1. hexagonal Mg5In (space group P-62m, #189), (10-10) slab, 4.8 Å film: PET-OMAD-S (machine-learned potential) specific surface energy 0.75 J/m2